DFT results

When undoped CuSbS2 (Pnma) is measured, the band gap is 1.5 eV. With r²SCAN, we obtain for germanium at the sulfur position (GeS) (3-fold site) in chalcostibite copper antimony disulphide (space group No. 62) (1 in 16) a calculated maximum bandgap in the neighbourhood of the Fermi energy of 0.202 eV and a calculated gap between the highest occupied and lowest unoccupied levels of 0.000 eV.
With r²SCAN, we obtain for cadmium at the aluminum position (CdAl) in ScPtGaAl (space group No. 36) (1 in 8) a DOS near EF (about ±0.4 eV) of 0.401 states/eV per atom.
With r²SCAN, we obtain for ScTiPd6 (space group No. 123) (remark: doubtful) a DOS near EF (about ±0.4 eV) of 0.524 states/eV per atom.
With GGA-PBEsol, we obtain for a (10-11)-oriented Fe2Sb3 surface (space group No. 167) (7.8 Å film) a surface formation energy of 1.33 J m⁻².